{"formula": "CsBrO3", "sg": "R3m", "xc": "HSE06", "electronic contribution to the dielectric constant": 2.50, "frequency of the softest optical mode at the Brillouin-zone center [1/cm]": 59, "highest Γ-point phonon frequency including LO–TO splitting [1/cm]": 874}
{"formula": "K2SnO3", "sg": "Cmc21", "xc": "r²SCAN", "electronic contribution to the dielectric constant": 2.94, "frequency of the softest optical mode at the Brillouin-zone center [1/cm]": 85, "highest Γ-point phonon frequency including LO–TO splitting [1/cm]": 712, "average polar-mode frequency ⟨ω⟩ [1/cm]": 159}
{"formula": "BiCdSe2Cl", "sg": "C2/m", "xc": "r²SCAN", "electronic contribution to the dielectric constant": 8.42}
{"formula": "Sc2(HPO3)3", "sg": "P63/m", "xc": "r²SCAN", "electronic contribution to the dielectric constant": 2.61, "lowest optic-mode frequency ω_opt,min [1/cm]": 76, "highest Γ-point phonon frequency including LO–TO splitting [1/cm]": 2507, "maximum principal refractive index n_max": 1.65, "max. principal BEC of Sc [e]": 4.28}
{"formula": "AgNbO3", "sg": "Pmc21", "xc": "r²SCAN", "electronic contribution to the dielectric constant": 6.03, "frequency of the softest optical mode at the Brillouin-zone center [1/cm]": 64, "highest Γ-point phonon frequency including LO–TO splitting [1/cm]": 858, "average polar-mode frequency ⟨ω⟩ [1/cm]": 135}
{"formula": "LiSH", "sg": "Ama2", "xc": "r²SCAN", "electronic contribution to the dielectric constant": 2.98, "frequency of the softest optical mode at the Brillouin-zone center [1/cm]": 134, "highest Γ-point phonon frequency including LO–TO splitting [1/cm]": 2660, "average polar-mode frequency ⟨ω⟩ [1/cm]": 290}
{"formula": "RuOsSi2", "sg": "P21", "xc": "r²SCAN", "electronic contribution to the dielectric constant": 26.35, "frequency of the softest optical mode at the Brillouin-zone center [1/cm]": 136, "highest Γ-point phonon frequency including LO–TO splitting [1/cm]": 493}
{"formula": "Ho(IO3)3", "sg": "R-3", "xc": "r²SCAN", "electronic contribution to the dielectric constant": 3.62}